[r2SCAN meta-GGA] indium and yttrium co-doped zinc blende AlN, 16.7 at.% In and 16.7 at.% Y on the cation sublattice, fully relaxed, single Al32In8Y8N48 SQS (remark: not checked against measurements): unit-cell parameter a = 4.615 Å
[r2SCAN+rVV10] Zn-Ti co-doped h-BN-like Al0.75Sc0.25N (8.33% Zn, 8.33% Ti of cation sites), constrained to be planar, fully relaxed, single Al28Sc12Ti4Zn4N48 SQS (remark: not checked against measurements): unit-cell parameter a = 3.418 Å, lattice constant c = 4.303 Å